Calculated properties

| Crystal | Space group | System | Theory | Remark | Result | lab value |
|---|---|---|---|---|---|---|
| alpha-Ge₃N₄ | - | - | PBEsol+D3 | - | theoretical band gap 2.27 eV | - |
| ordered Ge₁.₅Si₁.₅N₄ | No. 174 | (0001) biaxial strain, ε = +0.5% | GGA-PBE | - | electron effective mass m* 0.36 m_0 | - |
| ordered AlP₀.₅Sb₀.₅ | No. 160 | pressure: 2 GPa | GW (G0W0 from PBE) | - | theoretical direct gap Eg,dir 1.240 eV | - |
| HfMoN2 | P3m1 | on the lattice of TiMoN2 | LAK | - | electronic DOS in a window of about ±0.2 eV centered on the Fermi energy 0.316 states/eV per atom; average Fermi velocity 2.518 10⁵ m/s | - |
| Co-Ag-Au compound Co₂AgAu | No. 187 | - | GGA-PBEsol | - | net magnetization 0.91 μB/atom | - |
| PbHg₄S₅ (lead mercury sulfide) | No. 44 | - | GGA-PBE | - | distance from sulfur to the furthest atom in its first coordination sphere 2.896 Å | - |
| wurtzite InAs | No. 186 | (0001) biaxial strain, ε = -3% | GGA-PBEsol | - | lattice parameter a 4.170 Å; cell parameter along the c axis 7.189 Å; calculated density 5.822 g/cm³; mean nearest-neighbor separation 2.593 Å; shortest bond length from In to its first coordination sphere 2.593 Å; distance from indium to the furthest atom in its first coordination sphere 2.630 Å | unstrained InAs (cubic, F-43m): density = 5.667 g/cm³ (300 K); unstrained InAs (wurtzite, P63mc): a = 4.274 Å |
| Sn2SSe | - | sheet, +2.4% uniaxial strain along a shortest lattice vector, other dimensions held | GGA-PBE | - | mean nearest-neighbor separation 2.638 Å; vertical height h between the lowest and highest atoms 2.718 Å; shortest bond length from S to its first coordination sphere 2.579 Å; distance from sulfur to the furthest atom in its first coordination sphere 2.579 Å | - |
| AlGa₃Sb₂As₂ | No. 156 | - | SCAN | - | electronic DOS in a window of about ±0.2 eV centered on the Fermi energy 0.019 states/eV per atom | - |
| Ir-Mn compound IrMn | No. 12 | (001) biaxial strain, ε = +1.5% | vdW-DF-cx | - | net magnetization 0.00 μB/atom | - |
| Si₂GeO₆ | No. 21 | (010) biaxial strain, ε = -1% | GGA-PBEsol | - | E_strain 1.683 meV/atom; mean in-plane stress σ∥ (positive = tensile) -1.760 GPa | - |
| SnGe₃Si₈ | No. 156 | - | GFN1-xTB (tight binding) | - | K0 77 GPa | - |
| PbBi₂Se₄ (lead bismuth selenide) | - | two-dimensional crystal, uniaxial strain εyy = +1%, y in-plane and ⊥ shortest lattice vector | SCAN | - | E_strain 0.562 meV/atom; 2D uniaxial stress σ (positive in tension) 0.885 N/m | - |
| BiRuO₃ (bismuth ruthenium oxide) | No. 99 | - | GGA-PBEsol | doubtful: it includes the strain energy of another functional's geometry | formation enthalpy -0.87 eV per atom | - |
| Pb3ZrTi2O9 | Cmmm | - | AM05 | - | theoretical direct gap Eg,dir 2.082 eV | - |
| Sc₂OSeTe | No. 8 | - | MACE-MPA-0 (machine-learned potential) | doubtful: the cells may differ in a second way, such as a distortion that only some of them made, so their differences needn't come from the stated change | K0 68 GPa | - |